DFT results

Calculations on a Ru atom (in C5H5Ru; bonded to 5 C, and to 4 Ta of the surface) of the adsorbed product of the step RuCp2 → Ru(C5H5)* + C5H5* on clean Ta(110) surface (adsorption density 0.81 nm⁻²) with r2SCAN+rVV10 (remark: the product may have lower forms) yield a Ru-C bond length (min) of 2.31 Å, a largest bonded Ru–C distance of 2.40 Å, a shortest adsorbate–surface Ru–Ta distance of 2.46 Å, a distance from Ru to the farthest surface Ta atom bonded to it of 2.80 Å and a Δz above the uppermost heavy atom of the adsorbate-free surface of 1.7 Å.
Calculations on a Ru atom (in a molecule with no bond to the surface; bonded to 10 C) of intact adsorbed RuCp2 on hydroxylated α-Al₂O₃(0001) (15.3 bridging OH/nm²) (adsorption density 0.73 nm⁻²) with r2SCAN+rVV10 yield a Ru-C bond length (min) of 2.17 Å, a largest bonded Ru–C distance of 2.19 Å and a Δz above the uppermost heavy atom of the adsorbate-free surface of 3.9 Å.